| Crystal | Symmetry | System | Method | Remark | Result | experiment |
|---|---|---|---|---|---|---|
| ordered NiGe0.5Si0.5(010) slab | P21/m | 3.4 Å film | PW91 | - | density of states within about 0.2 eV of the Fermi energy 0.642 states/eV per atom | - |
| PdZnAl4 | I422 | (100) surface, 6.2 Å film | WC | - | calculated energy band gap 0.00 eV | - |
| ordered AlP0.75As0.25 | Amm2 | Pb replacing Al (next to 1 As and 3 P), 1 in 16 | PBE | - | calculated largest Eg near the Fermi energy 0.812 eV; calculated ε(lowest unoccupied) − ε(highest occupied) 0.000 eV | - |
| Ge2NBr | Pmn21 | 2D slab, 2 layers | rev-vdW-DF2 | - | calculated lowest direct bandgap 1.128 eV | - |
| AgP2 | P21/c | (001) surface, 14.2 Å film | PBE | - | E_vac − E_CBM 4.93 eV | - |
| Ru | - | thin film exposing the (0001) face, about 13 Å thick, with Pt for the outermost Ru | r2SCAN | - | density of states within about 0.2 eV of the Fermi energy 0.915 states/eV per atom | - |
| pyrite-type CdS2 | - | Br replacing S, 1 in 16 | LDA | - | largest single-site spin moment (m_max) 0.634 μ_B | - |
| α-NaHg(001) slab | - | 10.7 Å film | PBE | - | γ_surf 0.23 J/m^2 | - |
| rock-salt YBi | Fm-3m | (001) surface, 9.4 Å film | PBE | - | density of states within about 0.2 eV of the Fermi energy 0.144 states/eV per atom | - |
| TiRhCoAl | P4mm | neutral vacancy on the Al sublattice, 32-atom cell, from the pure elements | RPBE | doubtful: it includes the strain energy of another functional's geometry | energy of formation 1.75 eV | - |
| bixbyite La2O3 | - | Ba replacing La (site 2 of 2), 1 in 16 | PBEsol | doubtful | total spin magnetic moment of the cell 0.489 μ_B; largest single-site spin moment (m_max) 0.035 μ_B | - |
| LaRu3SiSb(11-20) slab | P-6m2 | 8.6 Å film | PBE | - | electron work function 4.02 eV | - |
| ordered Sn0.5Si0.5O2(010) slab | Cmmm | 9.7 Å film | PBEsol | - | calculated energy band gap 1.31 eV | - |
| CaWO4 | I41/amd | - | PBE | - | calculated density 5.102 g/cm3; mean NN distance 1.896 Å; unit cell dimension a 7.458 Å; c lattice constant 6.738 Å; average distance between W and its 4 nearest neighbours 1.798 Å | CaWO4 (scheelite, I41/a): density 6.1 g/cm³ (synthetic) |
| YMn2GeC | Cmcm | (100) surface, 7.4 Å film | PBEsol | - | electron work function 4.01 eV | - |
| ordered In0.4Al0.6Sb | Imm2 | - | rev-vdW-DF2 | - | volume 32.5 Å^3/atom | - |
| YLuTa2O8 | P2 | neutral interstitial Li, 24-atom cell | PBE | - | total spin magnetic moment of the cell 1 μ_B; largest single-site spin moment (m_max) 0.364 μ_B | - |
| LaLuO3(11-20) slab | P3m1 | 3.8 Å film | revPBE | - | ionisation energy 4.13 eV | - |
| HfWN | P31m | C replacing N (site 1 of 2), 16.7% C | LDA | - | unit cell dimension a 5.260 Å; c lattice constant 4.919 Å; mean distance between the dopant and its 6 nearest neighbours 2.156 Å; change in average atomic volume 0.521 % | - |
| Mg2CdC3N6 | C2/m | - | PBEsol | - | hole effective mass (harmonic mean over directions) 1.022 mₑ; Hill-averaged shear modulus GH 27.83 GPa; isotropic Young's modulus in the Voigt–Reuss–Hill (VRH) scheme 76.46 GPa; highest zone-center phonon frequency of the computed cell 2107 cm-1; E_mix (ref. MgCN2 and CdCN2, both R-3m) 4.306 meV/atom; Poisson's ratio (Hill) 0.374 | - |
| vacancy-ordered double perovskite Cs2TeI6 | - | Hf replacing Te, 1 in 4 | r2SCAN | - | unit cell dimension a 11.87 Å; mean distance between the dopant and its 6 nearest neighbours 2.850 Å; change in average atomic volume -0.569 % | - |
| WMo2S6 | Cm | sheet, 1 layer | PBE+D3(BJ) | - | cleaving energy 0.53 J/m^2 | - |
| ordered Zr0.4Ti0.6N | R-3m | vanadium replacing Ti (site 1 of 2), 1 in 12 | r2SCAN | - | substitution energy 1.68 eV | - |
| BiSbS3 | - | sheet | PBE+D3(BJ) | doubtful: it includes the strain energy of another functional's geometry | alloy formation energy referenced to the corresponding Sb2S3 and Bi2S3 sheets 7.530 meV/atom | - |
| PdCuSi2Ge2 | R3m | In substituting for Si (10-fold site), 1 in 8 | r2SCAN | - | substitution energy -0.49 eV | - |
| half-Heusler ScPtSb | F-43m | - | MACE-MPA-0 (machine-learned potential) | - | bulk modulus 114 GPa | - |
| Li2AgP | P63/mmc | Mn replacing Ag, 1 in 6 | PBEsol | - | density of states within about 0.4 eV of the Fermi energy 0.196 states/eV per atom; spin polarization ratio near the Fermi energy -53.85 %; total spin magnetic moment of the cell 4.02 μ_B; largest single-site spin moment (m_max) 3.427 μ_B | - |
| Sn2Si | Imma | Al replacing Sn (next to 4 Sn), 1 in 20 | PBEsol | doubtful: it includes the strain energy of another functional's geometry | substitution energy 0.24 eV | - |
| W2Mo2Se3STe4 | - | 2D slab | PET-OMat-S (machine-learned potential) | - | alloy formation energy referenced to the corresponding WMoS2Te2 and WMoSe2Te2 sheets -0.133 meV/atom | - |
| ordered Ge0.5Si0.5C | P3m1 | neutral Ge-on-C antisite defect (next to 4 Si), 32-atom cell, from the pure elements | MACE-MPA-0 (machine-learned potential) | - | energy of formation 3.95 eV | - |
| Y2Sc2InN5 | R-3m | - | r2SCAN | - | formation energy -1.65 eV per atom | - |
| CdS | - | (110) film, about 10 Å thick | HSE06@PBE | - | ionisation energy 6.60 eV | - |